DFT results

| compound | symmetry | theory | remark | energy of mixing from MgPbSSe and HgPbSSe in the P2/m structure [meV/atom] |
|---|---|---|---|---|
| monoclinic ordered Mg$_{0.5}$Hg$_{0.5}$PbSSe | No. 10 | MACE-MPA-0 (machine-learned potential) | doubtful: the cell and its end members may not have kept one structure | 29.00 |